Computed values

Compound  Space group  Theory  Calculated energy gap [eV]
tetragonal AgBS2  I-42d, no. 122  hybrid DFT (HSE06)  3.01